HSEsol gives a sheet of HfS2 an electron affinity of 4.97 eV.

r2SCAN gives an atomically thin sheet of CdTeMoO6 (-3% uniaxial strain in its plane, at right angles to a shortest lattice vector) an ionization energy of 8.32 eV.

r²SCAN+SOC gives Zn2CuIrSc4 [R-3m] a computed energy band gap of 0.00 eV.

PBEsol gives Al2Ga2GeO8 [C2/m] (+1% uniaxial strain along [001]) a computed direct band gap of 3.034 eV.

PBE0@PBE predicts that t-zirconium(IV) oxide (-2.4% biaxial strain in the (001) plane, other dimensions held) has a computed direct band gap of 7.059 eV. As measured, ZrO2 (tetragonal, P42/nmc) has a smallest direct gap of 5.87 eV (film, nanostructure, 5 nm layers in Al2O3 nanolaminate, Al2O3 absorption subtracted, optical transmission and reflection).

r2SCAN predicts that MoW3Si8 [Cmmm] (+0.5% biaxial strain in the (100) plane) has a maximum distance from W to its first-shell neighbors of 2.630 Å and a strain perpendicular to the (100) plane of -0.165 %.

PBE+D3(BJ) predicts that ReMo3S6Se2 [P-6m2] (+1.5% uniaxial strain along [1-100]) has a unit-cell parameter a of 3.225 Å, a c lattice constant of 24.25 Å, a ρ_calc of 6.328 g/cm³, an average nearest-neighbor distance ⟨dNN⟩ of 2.419 Å, a shortest bond length from Re to its first coordination sphere of 2.386 Å and a maximum distance from Re to its first-shell neighbors of 2.391 Å.

PBE gives 6H-SiC [P63mc] (-0.8% biaxial strain in the (0001) plane) a unit-cell parameter a of 3.075 Å, a c lattice constant of 15.23 Å, a ρ_calc of 3.202 g/cm³, an average nearest-neighbor distance ⟨dNN⟩ of 1.887 Å, a shortest bond length from C to its first coordination sphere of 1.886 Å and a maximum distance from C to its first-shell neighbors of 1.905 Å. As measured, unstrained SiC (α (6H), P63mc) has a density of 3.2 g/cm³. As measured, unstrained SiC (α, P63mc) has a = 3.08, c = 15.1 Å (298 K).